First-principles data

According to r2SCAN, a Ga atom (bonded to 4 O; 2.86 Å from the defect) at interstitial H (charge -1; as H on metal; nearest metals In at 1.9 Å, In at 1.9 Å, Ga at 2.8 Å, Ga at 2.9 Å and In at 3.2 Å) in amorphous phase of In-Ga-Zn-O with 4:2:3 cation stoichiometry (remark: not checked against measurements; a learned potential made the glass; usually not the lowest form at this charge; without the cell's charged background, about 0.2 eV higher per unit of positive charge; with the core hole its sign may differ) has a Ga 1s XPS binding energy shift (initial-state approximation) referenced to the mean of all Ga sites in the defect-free film of -0.23 eV and a Ga 1s BE shift (initial state only, same atom, defective minus pristine) of -0.31 eV.
At the r2SCAN level, a Ga atom (bonded to 4 O; 3.05 Å from the defect) at an O vacancy holding one H (charge -1; as H on metal; the missing O was bonded to 1 Ga and 2 Zn; nearest metals Ga at 1.8 Å, Zn at 2.1 Å, Zn at 2.6 Å, In at 2.9 Å and Ga at 3.1 Å) in amorphous InGaZnO<sub>4</sub> with a low mass density of 5.53 g cm⁻³ (remark: not checked against measurements; a learned potential made the glass; the structure isn't a minimum in HSE06; it may ionize in a larger cell; metals trap two of the electrons, and in HSE06 such forms are almost never as stable as charge +1; includes a lasting rearrangement of the glass; without the cell's charged background, about 0.2 eV higher per unit of positive charge; with the core hole its sign may differ) shows a Ga 1s XPS binding energy shift (initial-state approximation) referenced to the mean of all Ga sites in the defect-free film of -0.16 eV and a Ga 1s BE shift (initial state only, same atom, defective minus pristine) of -0.03 eV.
At the r2SCAN level, a Ga atom (neighbours O at 1.83, 1.87 and 1.88 Å; H at 1.59 Å; nearest metal In at 2.87 Å; 1.59 Å from the defect) at an O vacancy holding one H (charge +1; as H on metal; the missing O was bonded to 1 In and 2 Ga; nearest metals Ga at 1.9 Å, Ga at 2.0 Å, In at 2.3 Å, In at 3.3 Å and Ga at 3.5 Å) in a-InGaO (In:Ga = 1:2) (remark: not checked against measurements; a learned potential made the glass; without the cell's charged background, about 0.2 eV higher per unit of positive charge; with the core hole its sign may differ) shows a Ga 1s XPS binding energy shift (initial-state approximation) referenced to the mean of all Ga sites in the defect-free film of 0.19 eV and a Ga 1s BE shift (initial state only, same atom, defective minus pristine) of 0.33 eV.
At the r2SCAN level, a Ga atom (bonded to 5 O; to 4 O without the defect; 3.81 Å from the defect) at an O vacancy holding two H (charge 0; as two H on metals; the missing O was bonded to 2 In and 1 Ga; nearest metals Ga at 1.8 Å, In at 2.1 Å, Zn at 3.0 Å, In at 3.2 Å and Zn at 3.4 Å) in amorphous phase of In-Ga-Zn-O with 5:1:6 cation stoichiometry (remark: not checked against measurements; a learned potential made the glass; includes a lasting rearrangement of the glass; with the core hole its sign may differ) shows a Ga 1s XPS binding energy shift (initial-state approximation) referenced to the mean of all Ga sites in the defect-free film of -0.20 eV and a Ga 1s BE shift (initial state only, same atom, defective minus pristine) of -0.40 eV.
At the r2SCAN level, a Ga atom (bonded to 6 O; to 5 O without the defect; 3.71 Å from the defect) at an O vacancy holding one H (charge +1; as H on metal; the missing O was bonded to 3 Ga; nearest metals Ga at 1.9 Å, Ga at 2.2 Å, Ga at 2.3 Å, Ga at 3.3 Å and Ga at 3.7 Å) in amorphous Ga<sub>2</sub>O<sub>3</sub> (remark: not checked against measurements; a learned potential made the glass; without the cell's charged background, about 0.2 eV higher per unit of positive charge; with the core hole its sign may differ) shows a Ga 1s XPS binding energy shift (initial-state approximation) referenced to the mean of all Ga sites in the defect-free film of -0.22 eV and a Ga 1s BE shift (initial state only, same atom, defective minus pristine) of -0.10 eV.
At the r2SCAN level, a Ga atom (bonded to 5 O; 2.70 Å from the defect) at an O vacancy holding two H (charge +2; as one H on metal and a hydroxyl; the missing O was bonded to 1 In and 2 Ga; nearest metals Ga at 1.6 Å, Ga at 2.0 Å, In at 2.6 Å, Ga at 3.2 Å and Ga at 3.3 Å) in amorphous phase of In-Ga-Zn-O with 1:4:1 cation stoichiometry (remark: not checked against measurements; a learned potential made the glass; without the cell's charged background, about 0.2 eV higher per unit of positive charge; with the core hole its sign may differ) shows a Ga 1s XPS binding energy shift (initial-state approximation) referenced to the mean of all Ga sites in the defect-free film of -0.07 eV and a Ga 1s BE shift (initial state only, same atom, defective minus pristine) of 0.35 eV.
At the r2SCAN level, a Ga atom (with a share of the trapped electrons; neighbours O at 1.97, 1.98, 1.99 and 2.05 Å; nearest metal Ga at 2.64 Å; 1.64 Å from the defect) at an O vacancy (charge 0; the missing O was bonded to 3 Ga; nearest metals Ga at 1.6 Å, Ga at 1.6 Å, Ga at 2.3 Å, Ga at 3.3 Å and Ga at 3.7 Å) in a-GaZnO (Ga:Zn = 5:1) (remark: not checked against measurements; a learned potential made the glass; with the core hole its sign may differ) shows a Ga 1s XPS binding energy shift (initial-state approximation) referenced to the mean of all Ga sites in the defect-free film of 0.41 eV and a Ga 1s BE shift (initial state only, same atom, defective minus pristine) of 0.24 eV.
According to r2SCAN, a Ga atom (bonded to 4 O; 3.40 Å from the defect) at an O vacancy (charge 0; the missing O was bonded to 1 In and 2 Ga; nearest metals In at 1.5 Å, Ga at 1.8 Å, Ga at 2.5 Å, Ga at 3.4 Å and Ga at 3.7 Å) in amorphous In-Ga oxide (In:Ga = 1:5) (remark: not checked against measurements; a learned potential made the glass; with the core hole its sign may differ) has a Ga 1s XPS binding energy shift (initial-state approximation) referenced to the mean of all Ga sites in the defect-free film of 0.10 eV and a Ga 1s BE shift (initial state only, same atom, defective minus pristine) of 0.02 eV.
According to r2SCAN, a Ga atom (neighbours O at 1.81, 1.84, 1.90 and 2.30 Å; H at 1.69 Å; nearest metal Zn at 2.93 Å; 1.69 Å from the defect) at interstitial H (charge -1; as H on metal; nearest metals Ga at 1.7 Å, Ga at 1.7 Å, Ga at 2.8 Å, Ga at 3.1 Å and Zn at 3.3 Å) in amorphous phase of In-Ga-Zn-O with 2:1:1 cation stoichiometry (remark: not checked against measurements; a learned potential made the glass; usually not the lowest form at this charge; without the cell's charged background, about 0.2 eV higher per unit of positive charge; with the core hole its sign may differ) has a Ga 1s XPS binding energy shift (initial-state approximation) referenced to the mean of all Ga sites in the defect-free film of 0.20 eV and a Ga 1s BE shift (initial state only, same atom, defective minus pristine) of 0.18 eV.
According to r2SCAN, a Ga atom (bonded to 5 O; 3.79 Å from the defect) at an O vacancy (charge 0; the missing O was bonded to 3 Ga; nearest metals Ga at 1.6 Å, Ga at 1.6 Å, Ga at 2.4 Å, Ga at 3.2 Å and Zn at 3.4 Å) in amorphous phase of In-Ga-Zn-O with 1:2:1 cation stoichiometry (remark: not checked against measurements; a learned potential made the glass; with the core hole its sign may differ) has a Ga 1s XPS binding energy shift (initial-state approximation) referenced to the mean of all Ga sites in the defect-free film of 0.22 eV and a Ga 1s BE shift (initial state only, same atom, defective minus pristine) of -0.02 eV.
According to r2SCAN, a Ga atom (bonded to 4 O; 3.72 Å from the defect) at an O vacancy holding one H (charge +1; as H on metal; the missing O was bonded to 2 Ga and 1 Zn; nearest metals Ga at 1.7 Å, Zn at 1.8 Å, Ga at 3.0 Å, Zn at 3.5 Å and Zn at 3.5 Å) in amorphous Ga-Zn oxide (Ga:Zn = 1:5) (remark: not checked against measurements; a learned potential made the glass; includes a lasting rearrangement of the glass; without the cell's charged background, about 0.2 eV higher per unit of positive charge; with the core hole its sign may differ) has a Ga 1s XPS binding energy shift (initial-state approximation) referenced to the mean of all Ga sites in the defect-free film of 0.10 eV and a Ga 1s BE shift (initial state only, same atom, defective minus pristine) of -0.22 eV.
According to r2SCAN, a Ga atom (bonded to 6 O; 3.71 Å from the defect) at an O vacancy (charge 0; the missing O was bonded to 1 In, 1 Ga and 2 Zn; nearest metals Zn at 1.6 Å, Zn at 1.7 Å, In at 2.1 Å, Ga at 2.9 Å and Ga at 3.7 Å) in amorphous phase of In-Ga-Zn-O with 1:1:2 cation stoichiometry (remark: not checked against measurements; a learned potential made the glass; includes a lasting rearrangement of the glass; with the core hole its sign may differ) has a Ga 1s XPS binding energy shift (initial-state approximation) referenced to the mean of all Ga sites in the defect-free film of -0.54 eV and a Ga 1s BE shift (initial state only, same atom, defective minus pristine) of 0.21 eV.
At the r2SCAN level, a Ga atom (bonded to 5 O; 3.20 Å from the defect) at interstitial H (charge +1; as a hydroxyl; nearest metals In at 2.4 Å, Ga at 2.6 Å, In at 2.7 Å, In at 2.9 Å and Ga at 3.2 Å) in a-InGaO (In:Ga = 3:1) (remark: not checked against measurements; a learned potential made the glass; without the cell's charged background, about 0.2 eV higher per unit of positive charge; with the core hole its sign may differ) shows a Ga 1s XPS binding energy shift (initial-state approximation) referenced to the mean of all Ga sites in the defect-free film of 0.01 eV and a Ga 1s BE shift (initial state only, same atom, defective minus pristine) of 0.10 eV.
At the r2SCAN level, a Ga atom (bonded to 4 O; 3.98 Å from the defect) at an O vacancy holding one H (charge +1; as H on metal; the missing O was bonded to 2 In and 1 Ga; nearest metals Ga at 1.7 Å, In at 2.1 Å, In at 2.8 Å, Ga at 3.1 Å and Ga at 3.2 Å) in a-InGaO (In:Ga = 1:1) (remark: not checked against measurements; a learned potential made the glass; without the cell's charged background, about 0.2 eV higher per unit of positive charge; with the core hole its sign may differ) shows a Ga 1s XPS binding energy shift (initial-state approximation) referenced to the mean of all Ga sites in the defect-free film of 0.03 eV and a Ga 1s BE shift (initial state only, same atom, defective minus pristine) of -0.05 eV.
According to r2SCAN, a Ga atom (bonded to 4 O; 3.68 Å from the defect) at interstitial H (charge -1; as H on metal; nearest metals In at 1.9 Å, In at 2.0 Å, In at 2.8 Å, In at 3.1 Å and In at 3.4 Å) in amorphous phase of In-Ga-Zn-O with 2:2:1 cation stoichiometry (remark: not checked against measurements; a learned potential made the glass; usually not the lowest form at this charge; without the cell's charged background, about 0.2 eV higher per unit of positive charge; with the core hole its sign may differ) has a Ga 1s XPS binding energy shift (initial-state approximation) referenced to the mean of all Ga sites in the defect-free film of -0.24 eV and a Ga 1s BE shift (initial state only, same atom, defective minus pristine) of -0.10 eV.
At the r2SCAN level, a Ga atom (with a share of the trapped electrons; neighbours O at 1.83, 1.86 and 2.04 Å; nearest metal Ga at 2.41 Å; 1.7 Å from the defect) at an O vacancy holding one H (charge -1; as H on metal; the missing O was bonded to 1 In, 2 Ga and 1 Zn; nearest metals Ga at 1.7 Å, Ga at 1.7 Å, Zn at 1.9 Å, In at 2.6 Å and Ga at 3.2 Å) in amorphous phase of In-Ga-Zn-O with 1:3:6 cation stoichiometry (remark: not checked against measurements; a learned potential made the glass; metals trap two of the electrons, and in HSE06 such forms are almost never as stable as charge +1; without the cell's charged background, about 0.2 eV higher per unit of positive charge; with the core hole its sign may differ) shows a Ga 1s XPS binding energy shift (initial-state approximation) referenced to the mean of all Ga sites in the defect-free film of -0.15 eV and a Ga 1s BE shift (initial state only, same atom, defective minus pristine) of -0.27 eV.